Computed values

Calculations on a Ca interstitial in tetragonal GeO2 (minimum-energy geometry along the jump path) with HSE06 (remark: a rival form or path lies close; not checked against measurements) yield a P_min (q = +2, EF at VBM), lowest principal value of the elastic dipole tensor Pij (P > 0 for expansion) of 29.1 eV, an intermediate principal value of the elastic dipole tensor (positive = expansive) for charge state +2, Fermi level at the VBM of 36.6 eV and a highest principal component of the elastic dipole tensor, P_max (charge state +2, Fermi level at the valence band maximum, positive for expansion of the host) of 49.7 eV.
With r²SCAN, we obtain for substitutional Pd in diamond-cubic Ge (ground-state configuration in each charge state) (remark: the spin is unsure) a lowest principal elastic dipole moment at charge 0 (positive sign: defect expands the lattice) of -4.5 eV, a second-largest principal component of the elastic dipole tensor for charge state 0 (positive if the defect expands the lattice) of -4.5 eV and an elastic dipole tensor, max. principal value (q = 0, > 0 for expansion) of 7.3 eV.
With HSE06, we obtain for Se incorporated on the As sublattice adjacent to Be incorporated on the Ga sublattice in zinc-blende AsGa (ground-state configuration in each charge state) a lowest principal elastic dipole moment at charge 0 (positive sign: defect expands the lattice) of -5.0 eV, a second-largest principal component of the elastic dipole tensor for charge state 0 (positive if the defect expands the lattice) of -5.0 eV and an elastic dipole tensor, max. principal value (q = 0, > 0 for expansion) of -4.7 eV.
With DD-r2SCAN, we obtain for S incorporated on the O sublattice adjacent to Ga incorporated on the Si sublattice in quartz (O2Si) [P3221] (ground-state configuration in each charge state) (remark: not checked against measurements) a P_min (q = -1, EF at VBM), lowest principal value of the elastic dipole tensor Pij (P > 0 for expansion) of 3.2 eV, an intermediate principal value of the elastic dipole tensor (positive = expansive) for charge state -1, Fermi level at the VBM of 5.4 eV and a highest principal component of the elastic dipole tensor, P_max (charge state -1, Fermi level at the valence band maximum, positive for expansion of the host) of 13.0 eV.
Calculations on Y incorporated on the Hf sublattice adjacent to Sc incorporated on the Hf sublattice in monoclinic HfO2 [P21/c] (ground-state configuration in each charge state) with HSE06 (remark: the pair may not be bound; not checked against measurements) yield a P_min (q = -2, EF at VBM), lowest principal value of the elastic dipole tensor Pij (P > 0 for expansion) of 5.7 eV, an intermediate principal value of the elastic dipole tensor (positive = expansive) for charge state -2, Fermi level at the VBM of 8.7 eV and a highest principal component of the elastic dipole tensor, P_max (charge state -2, Fermi level at the valence band maximum, positive for expansion of the host) of 17.1 eV.
With HSE06, we obtain for a vacant Sc site adjacent to Al incorporated on the Sc sublattice in cubic O3Sc2 (ground-state configuration in each charge state) (remark: the supercell may bias an open shell's anisotropy; not checked against measurements) a lowest principal elastic dipole moment at charge 0 (positive sign: defect expands the lattice) of -9.8 eV, a second-largest principal component of the elastic dipole tensor for charge state 0 (positive if the defect expands the lattice) of -3.7 eV and an elastic dipole tensor, max. principal value (q = 0, > 0 for expansion) of -1.0 eV.
With HSE06, we obtain for C incorporated on the O sublattice adjacent to C incorporated on the O sublattice in ordered Hf0.5Zr0.5O2 [Pc] (ordered alloy, ground-state structure in each charge state) (remark: not checked against measurements) a P_min (q = -2, EF at VBM), lowest principal value of the elastic dipole tensor Pij (P > 0 for expansion) of -0.7 eV, an intermediate principal value of the elastic dipole tensor (positive = expansive) for charge state -2, Fermi level at the VBM of 8.0 eV and a highest principal component of the elastic dipole tensor, P_max (charge state -2, Fermi level at the valence band maximum, positive for expansion of the host) of 19.5 eV.
With r²SCAN, we obtain for N incorporated on the O sublattice adjacent to F incorporated on the O sublattice in O4SiZr [I41/amd] (ground-state configuration in each charge state) (remark: not checked against measurements) a lowest principal elastic dipole moment at charge 0 (positive sign: defect expands the lattice) of 2.0 eV, a second-largest principal component of the elastic dipole tensor for charge state 0 (positive if the defect expands the lattice) of 2.8 eV and an elastic dipole tensor, max. principal value (q = 0, > 0 for expansion) of 8.8 eV.
With DD-r2SCAN, we obtain for Ca on Al's site next to interstitial H in alpha-Al2O3 [R-3c] (in its lowest form at each charge) (remark: not checked against measurements) a lowest principal elastic dipole moment at charge 0 (positive sign: defect expands the lattice) of 21.0 eV, a second-largest principal component of the elastic dipole tensor for charge state 0 (positive if the defect expands the lattice) of 25.7 eV and an elastic dipole tensor, max. principal value (q = 0, > 0 for expansion) of 29.3 eV.
Calculations on Si incorporated on the Ga sublattice adjacent to Si incorporated on the Ga sublattice in zinc-blende GaP (ground-state configuration in each charge state) with DD-r2SCAN (remark: not checked against measurements) yield a lowest principal elastic dipole moment at charge 0 (positive sign: defect expands the lattice) of -6.0 eV, a second-largest principal component of the elastic dipole tensor for charge state 0 (positive if the defect expands the lattice) of -4.4 eV and an elastic dipole tensor, max. principal value (q = 0, > 0 for expansion) of 1.7 eV.
Calculations on a H interstitial adjacent to Hf incorporated on the Al sublattice in rhombohedral AlLaO3 [R-3c] (ground-state configuration in each charge state) with r²SCAN (remark: rough, as the host's stress is far from linear; not checked against measurements) yield a lowest principal elastic dipole moment at charge 0 (positive sign: defect expands the lattice) of 14.6 eV, a second-largest principal component of the elastic dipole tensor for charge state 0 (positive if the defect expands the lattice) of 23.8 eV and an elastic dipole tensor, max. principal value (q = 0, > 0 for expansion) of 36.6 eV.
With r²SCAN, we obtain for vanadium incorporated on the Si sublattice adjacent to antisite C on the Si sublattice in 4H-CSi (ground-state configuration in each charge state) (remark: not checked against measurements) a lowest principal elastic dipole moment at charge 0 (positive sign: defect expands the lattice) of -12.7 eV, a second-largest principal component of the elastic dipole tensor for charge state 0 (positive if the defect expands the lattice) of -9.3 eV and an elastic dipole tensor, max. principal value (q = 0, > 0 for expansion) of -4.8 eV.
With DD-r2SCAN, we obtain for C incorporated on the Si sublattice adjacent to C incorporated on the Si sublattice in beta-N4Si3 [P63/m] (ground-state configuration in each charge state) (remark: the supercell may bias an open shell's anisotropy; not checked against measurements) a P_min (q = +1, EF at VBM), lowest principal value of the elastic dipole tensor Pij (P > 0 for expansion) of -41.1 eV, an intermediate principal value of the elastic dipole tensor (positive = expansive) for charge state +1, Fermi level at the VBM of -27.4 eV and a highest principal component of the elastic dipole tensor, P_max (charge state +1, Fermi level at the valence band maximum, positive for expansion of the host) of -9.0 eV.
Calculations on N on O's site next to Ti on Mg's site in MgO [Fm-3m] (in its lowest form at each charge) with DD-r2SCAN (remark: the supercell may bias an open shell's anisotropy; not checked against measurements) yield a lowest principal elastic dipole moment at charge 0 (positive sign: defect expands the lattice) of 3.6 eV, a second-largest principal component of the elastic dipole tensor for charge state 0 (positive if the defect expands the lattice) of 5.6 eV and an elastic dipole tensor, max. principal value (q = 0, > 0 for expansion) of 5.6 eV.
With r²SCAN, we obtain for N incorporated on the Se sublattice adjacent to Li incorporated on the Zn sublattice in cubic SeZn (ground-state configuration in each charge state) (remark: not checked against measurements) a P_min (q = -1, EF at VBM), lowest principal value of the elastic dipole tensor Pij (P > 0 for expansion) of -9.9 eV, an intermediate principal value of the elastic dipole tensor (positive = expansive) for charge state -1, Fermi level at the VBM of -9.9 eV and a highest principal component of the elastic dipole tensor, P_max (charge state -1, Fermi level at the valence band maximum, positive for expansion of the host) of -9.0 eV.
Calculations on a Fe interstitial adjacent to substitutional Zn in c-Si (ground-state configuration in each charge state) with r²SCAN yield a P_min (q = -1, EF at VBM), lowest principal value of the elastic dipole tensor Pij (P > 0 for expansion) of 1.3 eV, an intermediate principal value of the elastic dipole tensor (positive = expansive) for charge state -1, Fermi level at the VBM of 1.3 eV and a highest principal component of the elastic dipole tensor, P_max (charge state -1, Fermi level at the valence band maximum, positive for expansion of the host) of 3.1 eV.
Calculations on the C self-interstitial adjacent to substitutional Sn in C [Fd-3m] (ground-state configuration in each charge state) with DD-r2SCAN (remark: depends on the cell's size) yield a P_min (q = +1, EF at VBM), lowest principal value of the elastic dipole tensor Pij (P > 0 for expansion) of 55.4 eV, an intermediate principal value of the elastic dipole tensor (positive = expansive) for charge state +1, Fermi level at the VBM of 66.4 eV and a highest principal component of the elastic dipole tensor, P_max (charge state +1, Fermi level at the valence band maximum, positive for expansion of the host) of 110.5 eV.
Calculations on Ca incorporated on the Ga sublattice adjacent to Be incorporated on the Ga sublattice in wurtzite GaN [P63mc] (ground-state configuration in each charge state) with HSE06 (remark: the pair may not be bound; not checked against measurements) yield a P_min (q = -2, EF at VBM), lowest principal value of the elastic dipole tensor Pij (P > 0 for expansion) of 5.1 eV, an intermediate principal value of the elastic dipole tensor (positive = expansive) for charge state -2, Fermi level at the VBM of 5.6 eV and a highest principal component of the elastic dipole tensor, P_max (charge state -2, Fermi level at the valence band maximum, positive for expansion of the host) of 6.9 eV.
With DD-r2SCAN, we obtain for N incorporated on the O sublattice adjacent to Ge incorporated on the In sublattice in bixbyite In2O3 (ground-state configuration in each charge state) (remark: the supercell may bias an open shell's anisotropy; not checked against measurements) a P_min (q = +3, EF at VBM), lowest principal value of the elastic dipole tensor Pij (P > 0 for expansion) of -2.4 eV, an intermediate principal value of the elastic dipole tensor (positive = expansive) for charge state +3, Fermi level at the VBM of 3.7 eV and a highest principal component of the elastic dipole tensor, P_max (charge state +3, Fermi level at the valence band maximum, positive for expansion of the host) of 11.5 eV.
With GGA-PBEsol, we obtain for a vacant Ta site adjacent to Ni incorporated on the Ta sublattice in theta-NTa [P-6m2] (minimum-energy geometry along the jump path) (remark: a rival form or path lies close; not checked against measurements) a minimum principal component of the elastic dipole tensor (positive = expansive) of -17.6 eV, a second-largest principal component of the elastic dipole tensor (positive if the defect expands the lattice) of -6.3 eV and a maximum eigenvalue of the elastic dipole tensor Pij (positive = expansive) of -6.3 eV.
Calculations on Si incorporated on the Zr sublattice adjacent to Nb incorporated on the Zr sublattice in monoclinic O2Zr [P21/c] (ground-state configuration in each charge state) with HSE06 (remark: not checked against measurements) yield a P_min (q = +1, EF at VBM), lowest principal value of the elastic dipole tensor Pij (P > 0 for expansion) of -21.2 eV, an intermediate principal value of the elastic dipole tensor (positive = expansive) for charge state +1, Fermi level at the VBM of -4.1 eV and a highest principal component of the elastic dipole tensor, P_max (charge state +1, Fermi level at the valence band maximum, positive for expansion of the host) of -0.6 eV.
Calculations on Sc on Al's site next to Si on Al's site in wurtzite AlN [P63mc] (in its lowest form at each charge) with HSE06 (remark: not checked against measurements) yield a lowest principal elastic dipole moment at charge 0 (positive sign: defect expands the lattice) of 5.9 eV, a second-largest principal component of the elastic dipole tensor for charge state 0 (positive if the defect expands the lattice) of 7.4 eV and an elastic dipole tensor, max. principal value (q = 0, > 0 for expansion) of 9.4 eV.
With DD-r2SCAN, we obtain for Nb incorporated on the Sn sublattice adjacent to Ga incorporated on the Sn sublattice in tetragonal rutile O2Sn (ground-state configuration in each charge state) (remark: the supercell may bias an open shell's anisotropy; not checked against measurements) a P_min (q = +1, EF at VBM), lowest principal value of the elastic dipole tensor Pij (P > 0 for expansion) of -14.6 eV, an intermediate principal value of the elastic dipole tensor (positive = expansive) for charge state +1, Fermi level at the VBM of -9.7 eV and a highest principal component of the elastic dipole tensor, P_max (charge state +1, Fermi level at the valence band maximum, positive for expansion of the host) of 2.3 eV.
With DD-r2SCAN, we obtain for N incorporated on the O sublattice adjacent to N incorporated on the O sublattice in HfO4Si [I41/amd] (ground-state configuration in each charge state) (remark: not checked against measurements) a lowest principal elastic dipole moment at charge 0 (positive sign: defect expands the lattice) of -5.5 eV, a second-largest principal component of the elastic dipole tensor for charge state 0 (positive if the defect expands the lattice) of 5.0 eV and an elastic dipole tensor, max. principal value (q = 0, > 0 for expansion) of 10.3 eV.
Calculations on Ca incorporated on the Y sublattice adjacent to Ca incorporated on the Y sublattice in cubic O3Y2 [Ia-3] (ground-state configuration in each charge state) with r²SCAN (remark: the pair may not be bound; not checked against measurements) yield a P_min (q = -2, EF at VBM), lowest principal value of the elastic dipole tensor Pij (P > 0 for expansion) of 5.7 eV, an intermediate principal value of the elastic dipole tensor (positive = expansive) for charge state -2, Fermi level at the VBM of 5.8 eV and a highest principal component of the elastic dipole tensor, P_max (charge state -2, Fermi level at the valence band maximum, positive for expansion of the host) of 6.9 eV.
Calculations on antisite N on the O sublattice adjacent to B incorporated on the Si sublattice in N2OSi2 [Cmc21] (ground-state configuration in each charge state) with r²SCAN (remark: the supercell may bias an open shell's anisotropy; not checked against measurements) yield a lowest principal elastic dipole moment at charge 0 (positive sign: defect expands the lattice) of -6.5 eV, a second-largest principal component of the elastic dipole tensor for charge state 0 (positive if the defect expands the lattice) of -5.3 eV and an elastic dipole tensor, max. principal value (q = 0, > 0 for expansion) of -3.9 eV.